DFT results

high-Σ asymmetric grain boundary in fcc Ir (Σ75, 52.2°, planes (3 4̄ 0)/(2 1̄1 10)) with interstitial O, ML-potential energy ranking 16 of 132 (1 = lowest energy), solute loading 0.9 atoms per nm²
functional: r2SCAN
shortest O-Ir distance: 1.92 Å
Bader charge of the O solute: -0.91 e
Voronoi volume of the O solute: 12.3 Å³